Simulation summary

crystal	space group	case	theory	remark	result
baddeleyite (O2Zr)	-	Te replacing O (Te_O), on the O site with 3 Zr neighbours at a mean 2.09 Å, net spin 0 μB at charge +8 and 1 μB at charge +7	HISS	it has rearranged away from the named sites; one charge is never the lowest (negative U); an unsure charge correction	ΔQ (+8/+7) 7.00 amu^½ Å; largest shift in atomic position between the relaxed +8 and +7 charge states 0.87 Å
β-N4Si3	P63/m	As replacing N (As_N), on the N site with 3 Si neighbours at a mean 1.74 Å, net spin 1 μB at charge +1 and 0 μB at charge 0, in a metastable form at charge +1	HISS	one charge is never the lowest (negative U)	ΔQ (+1/0) 2.92 amu^½ Å; largest shift in atomic position between the relaxed +1 and 0 charge states 0.45 Å
Si	-	Fe–H complex (Fe_i–H_i), net spin 2 μB at charge +1 and 3 μB at charge 0, in a metastable form at charge +1	HSE06 hybrid DFT	-	ΔQ (+1/0) 1.31 amu^½ Å; largest shift in atomic position between the relaxed +1 and 0 charge states 0.14 Å
GaN	-	In–vacancy complex (In_Ga–Vac_N), net spin 0 μB at charge +1 and 1 μB at charge 0	DD-r2SCAN	-	ΔQ (+1/0) 2.63 amu^½ Å; largest shift in atomic position between the relaxed +1 and 0 charge states 0.15 Å
monoclinic HfO2	P21/c	Hg on Hf's site, net spin 1 μB at charge -1 and 0 μB at charge -2	HSE06 hybrid DFT	-	ΔQ (-1/-2) 2.94 amu^½ Å; largest shift in atomic position between the relaxed -1 and -2 charge states 0.14 Å
α-Al2O3	R-3c	interstitial Ir, net spin 0 μB at charge +3 and 1 μB at charge +2, in a metastable form at charge +3	HSE06 hybrid DFT	the same atoms are lower as another defect	ΔQ (+3/+2) 1.83 amu^½ Å; largest shift in atomic position between the relaxed +3 and +2 charge states 0.22 Å
4H-SiC	P63mc	Be on C's site, on the quasi-cubic site of C, net spin 3 μB at charge +1 and 2 μB at charge 0	HISS	one charge is never the lowest (negative U); the same atoms are lower as another defect; the spin is unsure	ΔQ (+1/0) 0.97 amu^½ Å; largest shift in atomic position between the relaxed +1 and 0 charge states 0.11 Å
diamond-cubic Ge	Fd-3m	Ag on Ge's site, net spin 1 μB at charge -2 and 0 μB at charge -3	DD-r2SCAN	one charge would lose its carrier to a band	ΔQ (-2/-3) 2.27 amu^½ Å; largest shift in atomic position between the relaxed -2 and -3 charge states 0.08 Å